Calculated properties

[r2SCAN] B4 zinc oxide, (Na_Zn + Li_i) complex, q = 0: Bader charge on a single Zn atom at 4.2 Å from the defect centre = 1.26 e